HSE06 on r²SCAN geometries run on low-density amorphous InGaZnO4 (5.24 g/cm³), Zn atom (bonded to 5 O; 3.04 Å from the defect) at interstitial H (charge +1; as a hydroxyl; nearest metals Ga at 2.4 Å, Zn at 2.5 Å, In at 2.9 Å, Zn at 2.9 Å and Zn at 3.0 Å) (remark: such values missed their lab check; a learned potential made the glass; includes a lasting rearrangement of the glass) finished: C_Q (e²qQ/h) of ⁶⁷Zn = -20.9 MHz